DFT results

DD-PBE0 on HSE06 geometries predicts that interstitial W in zinc-blende GaAs (F-43m) (charge +3, spin 3/2, about Td symmetry, nucleus: Ga with 4 As at 2.37 to 2.53 Å and 1 W at 2.69 Å, 2.69 Å from the atom with the most spin, mean of 4 alike) (remark: the isotropic part lacks core polarization) has an A_iso(⁶⁹Ga) of -33.0 MHz and a ⁶⁹Ga anisotropic hyperfine parameter b (A∥ = a + 2b) of -0.28 MHz.